DFT results

| compound | space group | system | theory | remark | result |
|---|---|---|---|---|---|
| CaAu | Cmcm | r2SCAN structure, axes a < c < b | r2SCAN + SOC + Boltzmann transport with a constant mean free path | the same calculation in r2SCAN missed its lab check; a component's sign depends on the scattering that is assumed | ordinary low-field Hall coefficient RH for B ∥ a at 295 K (negative for electrons) 0.042 ×10⁻¹⁰ m³/C; 295 K ordinary Hall coeff. (low field, B along b, − for electrons, + for holes) 0.353 ×10⁻¹⁰ m³/C; ordinary weak-field Hall coefficient at 295 K with the field along the c axis (negative for electron-like carriers) -1.28 ×10⁻¹⁰ m³/C; directional mean of the ordinary Hall coefficient for ωcτ ≪ 1 at 295 K (RH < 0 for electrons) -0.295 ×10⁻¹⁰ m³/C |
| Ba₂BiSb₂ | Immm | r2SCAN structure, axes a < b < c | PBEsol + Boltzmann transport with a constant mean free path | the same calculation in r2SCAN missed its lab check; without dispersion, so weakly bound layers or chains may lie too far apart; a component's sign depends on the scattering that is assumed; so anisotropic that a polycrystal's value can lie far from the mean | ordinary low-field Hall coefficient RH for B ∥ a at 295 K (negative for electrons) 1.30 ×10⁻¹⁰ m³/C; 295 K ordinary Hall coeff. (low field, B along b, − for electrons, + for holes) 23.1 ×10⁻¹⁰ m³/C; ordinary weak-field Hall coefficient at 295 K with the field along the c axis (negative for electron-like carriers) 8.46 ×10⁻¹⁰ m³/C; directional mean of the ordinary Hall coefficient for ωcτ ≪ 1 at 295 K (RH < 0 for electrons) 10.9 ×10⁻¹⁰ m³/C |
| ZrCd | P4/nmm | r2SCAN structure | PBEsol + Boltzmann transport with a constant mean free path | the same calculation in r2SCAN missed its lab check; a component's sign depends on the scattering that is assumed | ordinary low-field Hall coefficient RH for B ∥ a at 295 K (negative for electrons) 3.69 ×10⁻¹⁰ m³/C; ordinary weak-field Hall coefficient at 295 K with the field along the c axis (negative for electron-like carriers) 0.135 ×10⁻¹⁰ m³/C; directional mean of the ordinary Hall coefficient for ωcτ ≪ 1 at 295 K (RH < 0 for electrons) 2.50 ×10⁻¹⁰ m³/C |
| ZrIrSi | Pnma | r2SCAN structure, axes b < a < c | r2SCAN + SOC + Boltzmann transport with a constant relaxation time | the same calculation in r2SCAN missed its lab check on Hall coefficients for a constant mean free path; the mean Hall coefficient's sign depends on the scattering that is assumed | ordinary low-field Hall coefficient RH for B ∥ a at 295 K (negative for electrons) -0.006 ×10⁻¹⁰ m³/C; 295 K ordinary Hall coeff. (low field, B along b, − for electrons, + for holes) 0.724 ×10⁻¹⁰ m³/C; ordinary weak-field Hall coefficient at 295 K with the field along the c axis (negative for electron-like carriers) -2.44 ×10⁻¹⁰ m³/C; directional mean of the ordinary Hall coefficient for ωcτ ≪ 1 at 295 K (RH < 0 for electrons) -0.574 ×10⁻¹⁰ m³/C |
| LaNi₂Sn₂ | P4/nmm | r2SCAN structure | HSE06 + Boltzmann transport with a constant relaxation time | the same calculation in r2SCAN missed its lab check on Hall coefficients for a constant mean free path | ordinary low-field Hall coefficient RH for B ∥ a at 295 K (negative for electrons) 2.80 ×10⁻¹⁰ m³/C; ordinary weak-field Hall coefficient at 295 K with the field along the c axis (negative for electron-like carriers) -1.41 ×10⁻¹⁰ m³/C; directional mean of the ordinary Hall coefficient for ωcτ ≪ 1 at 295 K (RH < 0 for electrons) 1.39 ×10⁻¹⁰ m³/C |
| BaMgGe | P4/nmm | r2SCAN structure | HSE06 + Boltzmann transport with a constant mean free path | the same calculation in r2SCAN missed its lab check; its Fermi surface is small, so slight doping could change this greatly; the mean Hall coefficient's sign depends on the scattering that is assumed; so anisotropic that a polycrystal's value can lie far from the mean | ordinary low-field Hall coefficient RH for B ∥ a at 295 K (negative for electrons) 13.2 ×10⁻¹⁰ m³/C; ordinary weak-field Hall coefficient at 295 K with the field along the c axis (negative for electron-like carriers) 16.5 ×10⁻¹⁰ m³/C; directional mean of the ordinary Hall coefficient for ωcτ ≪ 1 at 295 K (RH < 0 for electrons) 14.3 ×10⁻¹⁰ m³/C |
| alpha-Zr | - | r2SCAN structure | PBEsol + Boltzmann transport with a constant mean free path | the same calculation in r2SCAN missed its lab check | ordinary low-field Hall coefficient RH for B ∥ a at 295 K (negative for electrons) -3.66 ×10⁻¹⁰ m³/C; ordinary weak-field Hall coefficient at 295 K with the field along the c axis (negative for electron-like carriers) 1.65 ×10⁻¹⁰ m³/C; directional mean of the ordinary Hall coefficient for ωcτ ≪ 1 at 295 K (RH < 0 for electrons) -1.89 ×10⁻¹⁰ m³/C |
| tr6-CaSi₂ | - | r2SCAN structure | PBEsol + Boltzmann transport with a constant relaxation time | the same calculation in r2SCAN missed its lab check on Hall coefficients for a constant mean free path; so anisotropic that a polycrystal's value can lie far from the mean | ordinary low-field Hall coefficient RH for B ∥ a at 295 K (negative for electrons) 7.65 ×10⁻¹⁰ m³/C; ordinary weak-field Hall coefficient at 295 K with the field along the c axis (negative for electron-like carriers) -8.92 ×10⁻¹⁰ m³/C; directional mean of the ordinary Hall coefficient for ωcτ ≪ 1 at 295 K (RH < 0 for electrons) 2.12 ×10⁻¹⁰ m³/C |
| CaRu2As2 | I4/mmm | r2SCAN structure | HSE06 + Boltzmann transport with a constant relaxation time | the same calculation in r2SCAN missed its lab check on Hall coefficients for a constant mean free path | ordinary low-field Hall coefficient RH for B ∥ a at 295 K (negative for electrons) 3.99 ×10⁻¹⁰ m³/C; ordinary weak-field Hall coefficient at 295 K with the field along the c axis (negative for electron-like carriers) -2.41 ×10⁻¹⁰ m³/C; directional mean of the ordinary Hall coefficient for ωcτ ≪ 1 at 295 K (RH < 0 for electrons) 1.86 ×10⁻¹⁰ m³/C |
| BaAl₂ | Fd3̄m | r2SCAN structure | LAK + Boltzmann transport with a constant relaxation time | the same calculation in r2SCAN missed its lab check on Hall coefficients for a constant mean free path; the mean Hall coefficient's sign depends on the scattering that is assumed | ordinary Hall effect (OHE) coefficient at 295 K (weak field, negative for electrons) -0.265 ×10⁻¹⁰ m³/C |
| Pd5AlI2 | I4/mmm | r2SCAN structure | LAK + Boltzmann transport with a constant mean free path | the same calculation in r2SCAN missed its lab check; without dispersion, so weakly bound layers or chains may lie too far apart; so anisotropic that a polycrystal's value can lie far from the mean | ordinary low-field Hall coefficient RH for B ∥ a at 295 K (negative for electrons) -3.19 ×10⁻¹⁰ m³/C; ordinary weak-field Hall coefficient at 295 K with the field along the c axis (negative for electron-like carriers) -4.06 ×10⁻¹⁰ m³/C; directional mean of the ordinary Hall coefficient for ωcτ ≪ 1 at 295 K (RH < 0 for electrons) -3.48 ×10⁻¹⁰ m³/C |
| TaCr2 | Fd-3m | r2SCAN structure | r2SCAN + Boltzmann transport with a constant relaxation time | this method missed its lab check on Hall coefficients for a constant mean free path | ordinary Hall effect (OHE) coefficient at 295 K (weak field, negative for electrons) 2.52 ×10⁻¹⁰ m³/C |
| hcp Mg | - | - | PBEsol + Boltzmann transport with electron-phonon scattering | the same calculation in r2SCAN missed its lab check on Hall coefficients for a constant mean free path | ordinary low-field Hall coefficient RH for B ∥ a at 295 K (negative for electrons) -0.670 ×10⁻¹⁰ m³/C; ordinary weak-field Hall coefficient at 295 K with the field along the c axis (negative for electron-like carriers) -1.00 ×10⁻¹⁰ m³/C; directional mean of the ordinary Hall coefficient for ωcτ ≪ 1 at 295 K (RH < 0 for electrons) -0.782 ×10⁻¹⁰ m³/C; phonon-limited μH at 295 K (from directional averages) 21 cm² V⁻¹ s⁻¹ |
| A15 Nb₃Al | - | r2SCAN structure | LAK + Boltzmann transport with a constant relaxation time | the same calculation in r2SCAN missed its lab check on Hall coefficients for a constant mean free path; the lattice has imaginary phonons at 295 K in one or more functionals | ordinary Hall effect (OHE) coefficient at 295 K (weak field, negative for electrons) -0.536 ×10⁻¹⁰ m³/C |
| Pd₅Pb₃ | C2/c | r2SCAN structure, axes c < b < a | HSE06 + Boltzmann transport with a constant mean free path | the same calculation in r2SCAN missed its lab check | directional mean of the ordinary Hall coefficient for ωcτ ≪ 1 at 295 K (RH < 0 for electrons) -0.349 ×10⁻¹⁰ m³/C |
| La2PBr2 | P-3m1 | r2SCAN structure | r2SCAN + SOC + Boltzmann transport with a constant relaxation time | the same calculation in r2SCAN missed its lab check on Hall coefficients for a constant mean free path; without dispersion, so weakly bound layers or chains may lie too far apart; so anisotropic that a polycrystal's value can lie far from the mean; numerically unsure, as it hardly conducts in one direction | ordinary low-field Hall coefficient RH for B ∥ a at 295 K (negative for electrons) -8.56 ×10⁻¹⁰ m³/C; ordinary weak-field Hall coefficient at 295 K with the field along the c axis (negative for electron-like carriers) -7.66 ×10⁻¹⁰ m³/C; directional mean of the ordinary Hall coefficient for ωcτ ≪ 1 at 295 K (RH < 0 for electrons) -8.26 ×10⁻¹⁰ m³/C |
| Ti₃O | P312 | r2SCAN structure | r2SCAN + Boltzmann transport with a constant mean free path | this method missed its lab check; a component's sign depends on the scattering that is assumed; the bands' parts of the mean Hall coefficient nearly cancel, so unequal scattering could change even its sign | ordinary low-field Hall coefficient RH for B ∥ a at 295 K (negative for electrons) -4.34 ×10⁻¹⁰ m³/C; ordinary weak-field Hall coefficient at 295 K with the field along the c axis (negative for electron-like carriers) -0.911 ×10⁻¹⁰ m³/C; directional mean of the ordinary Hall coefficient for ωcτ ≪ 1 at 295 K (RH < 0 for electrons) -3.20 ×10⁻¹⁰ m³/C |
| fcc Li | - | r2SCAN structure | PBEsol + Boltzmann transport with a constant relaxation time | the same calculation in r2SCAN missed its lab check on Hall coefficients for a constant mean free path | ordinary Hall effect (OHE) coefficient at 295 K (weak field, negative for electrons) -1.22 ×10⁻¹⁰ m³/C |
| Rh₂Ge | Pnma | r2SCAN structure, axes b < a < c | HSE06 + Boltzmann transport with a constant relaxation time | the same calculation in r2SCAN missed its lab check on Hall coefficients for a constant mean free path | ordinary low-field Hall coefficient RH for B ∥ a at 295 K (negative for electrons) 2.03 ×10⁻¹⁰ m³/C; 295 K ordinary Hall coeff. (low field, B along b, − for electrons, + for holes) 0.462 ×10⁻¹⁰ m³/C; ordinary weak-field Hall coefficient at 295 K with the field along the c axis (negative for electron-like carriers) -4.89 ×10⁻¹⁰ m³/C; directional mean of the ordinary Hall coefficient for ωcτ ≪ 1 at 295 K (RH < 0 for electrons) -0.800 ×10⁻¹⁰ m³/C |
| SrCo₂Al₉ | P6/mmm | r2SCAN structure | HSE06 + Boltzmann transport with a constant relaxation time | the same calculation in r2SCAN missed its lab check on Hall coefficients for a constant mean free path | ordinary low-field Hall coefficient RH for B ∥ a at 295 K (negative for electrons) 11.8 ×10⁻¹⁰ m³/C; ordinary weak-field Hall coefficient at 295 K with the field along the c axis (negative for electron-like carriers) 10.6 ×10⁻¹⁰ m³/C; directional mean of the ordinary Hall coefficient for ωcτ ≪ 1 at 295 K (RH < 0 for electrons) 11.4 ×10⁻¹⁰ m³/C |
| MgRh6As4 | P-6m2 | r2SCAN structure | HSE06 + Boltzmann transport with a constant mean free path | the same calculation in r2SCAN missed its lab check | ordinary low-field Hall coefficient RH for B ∥ a at 295 K (negative for electrons) 1.63 ×10⁻¹⁰ m³/C; ordinary weak-field Hall coefficient at 295 K with the field along the c axis (negative for electron-like carriers) 8.50 ×10⁻¹⁰ m³/C; directional mean of the ordinary Hall coefficient for ωcτ ≪ 1 at 295 K (RH < 0 for electrons) 3.92 ×10⁻¹⁰ m³/C |
| LaAl₂Ge₂ | P3̄m1 | r2SCAN structure | r2SCAN + Boltzmann transport with a constant mean free path | this method missed its lab check; so anisotropic that a polycrystal's value can lie far from the mean | ordinary low-field Hall coefficient RH for B ∥ a at 295 K (negative for electrons) -7.57 ×10⁻¹⁰ m³/C; ordinary weak-field Hall coefficient at 295 K with the field along the c axis (negative for electron-like carriers) -2.02 ×10⁻¹⁰ m³/C; directional mean of the ordinary Hall coefficient for ωcτ ≪ 1 at 295 K (RH < 0 for electrons) -5.72 ×10⁻¹⁰ m³/C |
| Rb₃Au₇ | Cmmm | r2SCAN structure, axes a < c < b | r2SCAN + Boltzmann transport with a constant mean free path | this method missed its lab check; a component's sign depends on the scattering that is assumed; the bands' parts of the mean Hall coefficient nearly cancel, so unequal scattering could change even its sign; so anisotropic that a polycrystal's value can lie far from the mean | ordinary low-field Hall coefficient RH for B ∥ a at 295 K (negative for electrons) 3.11 ×10⁻¹⁰ m³/C; 295 K ordinary Hall coeff. (low field, B along b, − for electrons, + for holes) -3.03 ×10⁻¹⁰ m³/C; ordinary weak-field Hall coefficient at 295 K with the field along the c axis (negative for electron-like carriers) 3.10 ×10⁻¹⁰ m³/C; directional mean of the ordinary Hall coefficient for ωcτ ≪ 1 at 295 K (RH < 0 for electrons) 1.06 ×10⁻¹⁰ m³/C |
| La4CoCd | F-43m | r2SCAN structure | LAK + Boltzmann transport with a constant mean free path | the same calculation in r2SCAN missed its lab check | ordinary Hall effect (OHE) coefficient at 295 K (weak field, negative for electrons) -12.1 ×10⁻¹⁰ m³/C |